Simulation summary

We ran r²SCAN on an O atom (bonded to 1 In and 2 Ga; 1.80 Å from the defect) at interstitial H (charge +1; as a hydroxyl; nearest metals In at 2.3 Å, Ga at 2.4 Å, In at 2.5 Å, Ga at 2.6 Å and Ga at 2.9 Å) in non-crystalline InGaZnO4 (remark: not checked against measurements; a learned potential made the glass; without the cell's charged background, about 0.2 eV higher per unit of positive charge; with the core hole its sign may differ) and found that its initial-state O 1s binding-energy shift (relative to its element's mean in the defect-free film) is 0.16 eV and its initial-state O 1s binding-energy shift (relative to the same atom without the defect) is 0.36 eV.